Task: estimate the r2SCAN+rVV10 result for the reaction Ge-H* + Si2H6 → Ge-SiH3* + SiH4 on Ge(100)-2×1:H, with a single H on every dimer atom (1.28 nm² cell) (remark: other bonds change too).
Answer: newly formed Si-Ge bond length in the product 2.37 Å

Q: What does transition-state theory on optB88-vdW//r2SCAN+rVV10 give for bis(cyclopentadienyl)ruthenium adsorbed on Si(110), with one H on each top Si atom (1.25 nm² cell, gas at 10 Pa) (remark: not checked against measurements)?
A: The log10 θ_eq of the intact molecule at 250 °C, neglecting reactions is -7.6.

Task: estimate the transition-state theory on rev-vdW-DF2//r2SCAN+rVV10 result for the reaction [C4H9S]* + Ru(EtCp)2 → EtCp* + [C4H9S]Ru(EtCp) (Ru(EtCp)2 = bis(ethylcyclopentadienyl)ruthenium) at a full inhibitor layer of butanethiol (bound by BuSH → C4H9S* + H*; 0.7 per nm²) on dehydrated a-SiO2 (1.4 free OH nm⁻², strained and exposed Si) (1.45 nm² cell, gas at 10 Pa) (remark: not checked against measurements; from a constrained structure, not a true saddle; one patch of a glass that a learned potential made; the slab has a lower form; with estimated vibrations).
Answer: log k (base 10, k in s⁻¹) for the surface reaction from the adsorbed state at 250 °C -17.0

Task: estimate the r2SCAN+rVV10 result for H2 adsorbed on β-Si3N4(0001) with 6.0 OH and 6.0 NH per nm², carrying the product of O-H* + Mo(NtBu)2(NMe2)2 → O-Mo(NtBu)2(NMe2)* + HNMe2 (1.50 nm² cell) (remark: the precursor's own reaction is doubtful; the slab has a lower form).
Answer: change in the cell's dipole moment on adsorption (positive if its positive end points outward) -0.35 e Å, ZPE correction to the adsorption energy 0.05 eV and entropy of adsorption in the harmonic approximation at 250 °C and 1 bar -73 J/(mol K)

Task: estimate the transition-state theory on HSE06-D3(BJ)//r2SCAN+rVV10 result for the reaction [C6H5FN]* + MoCl5 → Cl* + [C6H5FN]MoCl4 at a full inhibitor layer of FC6H4NH2 (bound by FC6H4NH2 + OH* → C6H5NF* + H2O; 3.6 per nm²), less one molecule per cell, on amorphous Al2O3 with 7.2×10¹⁴ OH/cm² (1.11 nm² cell, gas at 10 Pa) (remark: not checked against measurements; from a constrained structure, not a true saddle; one patch of a glass that a learned potential made; the products lie above the transition state; the separated products may be too high; the slab has a lower form; with estimated vibrations).
Answer: log10(r_net / s⁻¹) per site at 250 °C, competing reactions neglected 3.0, log10(r_net / s⁻¹) per site at 400 °C, competing reactions neglected 2.7 and log10(r_net / s⁻¹) per site at 550 °C, competing reactions neglected 1.9

Q: What does r2SCAN+rVV10 give for the reaction Ru(EtCp)2 → C14H17Ru* + H* (by C-H scission; Ru(EtCp)2 = bis(ethylcyclopentadienyl)ruthenium) at a full inhibitor layer of imidazole (bound by imidazole → C3H3N2* + ½ H2; 4.4 per nm²), less one molecule per cell, on bare ruthenium(0001) (1.57 nm² cell) (remark: not checked against measurements)?
A: The apparent activation energy relative to the separated reactants is -0.38 eV, the transition-state energy relative to the adsorbed state is 0.68 eV, the ΔE‡ shift of the TS level by the inhibitor (inhibited − uninhibited, best site on each) is 1.92 eV and the reaction energy from the separated reactants to the adsorbed products is -0.44 eV.

Q: What does r2SCAN+rVV10 give for tris(dimethylamino)silane adsorbed on a full inhibitor layer of aniline (bound by aniline → C6H6N* + ½ H2; 5.4 per nm²) on bare copper(111) (1.48 nm² cell)?
A: The minimum distance between hydrogen atoms of the molecule and hydrogen atoms of the inhibitors is 2.14 Å, the z-position of the precursor Si relative to the top heavy atom of the undisturbed layer is 4.0 Å and the net molecular charge in the adsorbed state (Bader partitioning) is 0.00 e.

Q: What does transition-state theory on optB88-vdW//r2SCAN+rVV10 give for the reaction NiCp2 → Ni(C5H5)* + C5H5* (NiCp2 = bis(cyclopentadienyl)nickel) at a full inhibitor layer of aniline (bound by aniline → C6H6N* + ½ H2; 4.5 per nm²), less one molecule per cell, on bare (100) face of TiN (1.78 nm² cell, gas at 10 Pa) (remark: not checked against measurements; from a constrained structure, not a true saddle; the final products' energy is unknown; with estimated vibrations)?
A: The log10(r_net / s⁻¹) per site at 150 °C, competing reactions neglected is -32.0, the log10(r_net / s⁻¹) per site at 250 °C, competing reactions neglected is -25.9 and the log10(r_net / s⁻¹) per site at 350 °C, competing reactions neglected is -21.7.

Q: What does optB88-vdW//r2SCAN+rVV10 give for tricarbonyl(cycloheptatriene)molybdenum adsorbed on a full inhibitor layer of butylphosphonic acid (bound by BuPO3H2 → PC4H10O3* + ½ H2; 5.4 per nm²), less one molecule per cell, on bare tungsten(110) (1.48 nm² cell) (remark: not checked against measurements; the reference layer relaxed to a lower form)?
A: The molecular adsorption energy (negative if bound) is -0.99 eV.

Task: estimate the optB88-vdW//r2SCAN+rVV10 result for GaCl3 adsorbed on a full inhibitor layer of (dimethylamino)trimethylsilane (bound by SiMe3(NMe2) + H* → SiC3H9* + C2H7N; 2.5 per nm²), less one molecule per cell, on amorphous HfO2 with 6.7×10¹⁴ OH/cm² (1.19 nm² cell) (remark: not checked against measurements; one patch of a glass that a learned potential made).
Answer: molecular adsorption energy (negative if bound) -1.87 eV

Q: What does HSE06-D3(BJ)//r2SCAN+rVV10 give for the reaction O-H* + Ru(EtCp)(dmpd) → O-Ru(dmpd)* + EtCpH (Ru(EtCp)(dmpd) = (2,4-dimethylpentadienyl)(ethylcyclopentadienyl)ruthenium) on amorphous MoO3 with 4.1 OH per nm² (a model of molybdenum's native oxide) (1.46 nm² cell) (remark: not checked against measurements; one patch of a glass that a learned potential made)?
A: The reaction energy from the separated reactants to the adsorbed products is -0.76 eV, the net reaction energy with reactants and products at infinite separation is 0.38 eV and the reaction energy for desorption of the gaseous product is 1.14 eV.

Q: What does rev-vdW-DF2//r2SCAN+rVV10 give for dicarbonyl(cyclopentadienyl)cobalt adsorbed on a full inhibitor layer of acetylacetone (enol) (bound by Hacac → C5H7O2* + ½ H2; 2.7 per nm²), less one molecule per cell, on bare cobalt(0001) (1.47 nm² cell) (remark: not checked against measurements)?
A: The molecular adsorption energy (negative if bound) is -2.11 eV.

Q: What does HSE06-D3(BJ)//r2SCAN+rVV10 give for the reaction MoO2Br* + H2 → (MoO2Br·H2)* (with its H-H bond parted) on hydroxylated m-ZrO2(-111) surface (bridging OH density 4.5 nm⁻²) with the adsorbed O-MoO2Br* formed by O-H* + MoO2Br2 → O-MoO2Br* + HBr (1.33 nm² cell) (remark: not checked against measurements; its electronic state is in doubt)?
A: The transition-state energy relative to the adsorbed state is 1.68 eV and the apparent activation energy relative to the separated reactants is 1.47 eV.

Q: What does transition-state theory on optB88-vdW//r2SCAN+rVV10 give for the reaction Ge-H* + Ru(EtCp)2 → Ge-Ru(EtCp)* + EtCpH (Ru(EtCp)2 = bis(ethylcyclopentadienyl)ruthenium) on Si0.5Ge0.5(100) with OH on the Si end and H on the Ge end of each dimer, placed on alternate sides of the row (1.22 nm² cell, gas at 10 Pa) (remark: r2SCAN+rVV10 missed its lab check on sticking probabilities; a lower path may exist; crowded by its periodic images; one random arrangement of the alloy)?
A: The activation energy of the reaction from the adsorbed state, from the local Arrhenius slope at 250 °C is 1.91 eV, the log k (base 10, k in s⁻¹) for the surface reaction from the adsorbed state at 250 °C is -5.7, the common logarithm of the rate coefficient for the reverse process (per second) at 250 °C is 2.9 and the log10 γ (γ = reaction probability per collision) at 250 °C is -13.4.

Task: estimate the r2SCAN+rVV10 result for an inhibitor layer of (dimethylamino)dimethyl(3,3,3-trifluoropropyl)silane (bound by SiMe2(C2H4CF3)(NMe2) → SiC7H15NF3* + ½ H2) on bare Mo(110) (1.54 nm² cell) (remark: this method missed its lab check on layers' densities and losses).
Answer: saturation coverage, until sites run out or further molecules gain over 1.1 eV less than the first 2.0 molecules per nm²

Q: What does optB88-vdW//r2SCAN+rVV10 give for (1-ethyl-1,4-cyclohexadiene)(ethylbenzene)ruthenium adsorbed on amorphous InGaZnO4 with 6.9×10¹⁴ OH/cm² (1.16 nm² cell) (remark: not checked against measurements; crowded by its periodic images; one patch of a glass that a learned potential made; the slab has a lower form)?
A: The molecular adsorption energy (negative if bound) is -1.39 eV.

Q: What does transition-state theory on optB88-vdW//r2SCAN+rVV10 give for H2 adsorbed on amorphous TiO2 with 4.1 OH per nm², carrying the product of O-H* + MoCp2H2 → O-MoH(C5H5)2* + H2 (1.46 nm² cell) (remark: not checked against measurements; one patch of a glass that a learned potential made)?
A: The E_a(molecular desorption, 250 °C) in the Arrhenius rate law is 0.03 eV, the 150 °C rate constant for desorption as the intact molecule, as log10(k/s⁻¹) is 12.0, the 250 °C rate constant for desorption as the intact molecule, as log10(k/s⁻¹) is 12.1, the 350 °C rate constant for desorption as the intact molecule, as log10(k/s⁻¹) is 12.1 and the 450 °C rate constant for desorption as the intact molecule, as log10(k/s⁻¹) is 12.1.

Task: estimate the ωB97M-V//r2SCAN+rVV10 result for the reaction MoOCl3* + H2 → MoHCl3(OH)* on amorphous WO3 with 4.1 OH per nm² (a model of tungsten's native oxide), carrying the product of O-H* + MoOCl4 → O-MoOCl3* + HCl (1.46 nm² cell) (remark: not checked against measurements; one patch of a glass that a learned potential made; the precursor's own reaction is doubtful).
Answer: apparent activation energy relative to the separated reactants 2.19 eV and reaction energy from the separated reactants to the adsorbed products 0.31 eV